Simulation summary

crystal & case & functional & result \\
\hline
RuF4(OH)(H2O)²⁻ (aq) & oct., spin mult. 2 & B3LYP-D4/C-PCM with 12 explicit outer waters & mean bond length from Ru to F 2.041 Å; mean bond length from Ru to hydroxide 1.977 Å; mean bond length from Ru to water 2.102 Å; number of hydrogen bonds donated to the outer waters 3; number of hydrogen bonds accepted from the outer waters 11 \\
RuF6³⁻ (aq) & oct., spin mult. 2 & B3LYP-D4/C-PCM with 12 explicit outer waters & mean bond length from Ru to F 2.022 Å; number of hydrogen bonds donated to the outer waters 0.00; number of hydrogen bonds accepted from the outer waters 12 \\
aqueous [RuF(OH)$_3$(H$_2$O)$_2$]⁻ ion & S = 1/2 state in an octahedral environment & B3LYP-D4/C-PCM with 12 explicit outer waters & mean bond length from Ru to F 2.078 Å; mean bond length from Ru to hydroxide 2.015 Å; mean bond length from Ru to water 2.143 Å; number of hydrogen bonds donated to the outer waters 6; number of hydrogen bonds accepted from the outer waters 9 \\